Calculated properties

* Mg₃SSe₂ [Immm, No. 71]: DFT (r2SCAN) computed E_gap 2.65 eV
* strontium palladium phosphide (SrPd₂P₄) [I4/mmm, No. 139]: DFT-PBEsol density of electronic states g(E) within roughly 0.2 eV on either side of the Fermi level 0.179 states/eV per atom, G_H 35.50 GPa, E_VRH 95.75 GPa, C11 189.3 GPa, C12 51.77 GPa, C13 78.14 GPa
* NaYAs₂O₇ [C2, No. 5], under uniaxial strain of +2% in the [100] direction: PET-OMAD-S (machine-learned potential) energy relative to the unstrained structure 1.291 meV atom⁻¹, uniaxial tensile stress (negative in compression) 1.454 GPa
* intermetallic Hf₅ZrAuSn [Pmm2, No. 25]: DFT-PBEsol density of electronic states g(E) within roughly 0.4 eV on either side of the Fermi level 0.807 states/eV per atom, G_H 70.75 GPa, E_VRH 179.1 GPa, maximum zone-centre vibrational frequency of the computational cell 243.8 cm^-1, energy of mixing ΔE_mix (reference states: Zr₆AuSn and Hf₆AuSn, both in space group Pm-3) 1.265 meV atom⁻¹, Poisson's ratio from the Hill-averaged bulk and shear moduli 0.266